Calculated properties

Formula	Symmetry	Case	Functional	Result
Ni3PtSi4	Pm	+6.75% shear strain between [100] and [010]	PET-MAD-S 1.6 (machine-learned potential)	energy relative to the unstrained structure 18.85 meV/atom; τ_shear 6.997 GPa
WTa	Cmmm	biaxially strained by -3.6% in the (100) plane, cell otherwise fixed	CHGNet 0.3.0 (machine-learned potential)	energy relative to the unstrained structure 86.88 meV/atom; half-trace of the in-plane stress tensor (compression negative) -26.67 GPa
wurtzite InAs	P63mc	+2.25% shear strain between [1-100] and [11-20]	GGA-PBEsol	energy relative to the unstrained structure 1.079 meV/atom; τ_shear 0.565 GPa
Al3As2Sb	I-4m2	-1% biaxial strain in the (001) plane	GGA-PBE	energy relative to the unstrained structure 1.547 meV/atom; half-trace of the in-plane stress tensor (compression negative) -0.982 GPa